Tl$_2$Ni$_3$Se$_4$ (space group No. 69) (temperature: 300 K) was studied in r²SCAN, where its κ$_L$ along a equals 0.85 W m⁻¹ K⁻¹, its lattice thermal conductivity along the b axis equals 0.85 W m⁻¹ K⁻¹ and its lattice part of the thermal conductivity along c equals 0.17 W m⁻¹ K⁻¹.
Within r2SCAN+U, rhombohedral Mo2VCrO6 (space group R3) (at 600 K) is found to have a κ$_L$ along a of 11 W m⁻¹ K⁻¹, a lattice thermal conductivity along the b axis of 11 W m⁻¹ K⁻¹ and a lattice part of the thermal conductivity along c of 12 W m⁻¹ K⁻¹.